Calculated properties

The band of the antisymmetric Hf-O stretch of O bonded to Hf and Si (mixed with the Si-O stretch of O bonded to Hf and Si; one mode per cell) at the reacting site after the step O-H* + O-HfCl3* → (O)2HfCl2* + HCl (earlier: HfCl4 binds at O-H and loses Cl as HCl) on OH/H-terminated Si(100)-(2×1) (one of each per dimer, all OH on the same side of the dimer row) (lateral cell size 1.2 nm²) was studied in r²SCAN+rVV10 (remark: the product may have lower forms), where its average bond length for the stretching mode equals 1.925 angstrom, its Cartesian harmonic force constant k coupling the two atoms along their bond equals 21.3 eV/Å² and its relative weight of the specified vibration in the band equals 67 %.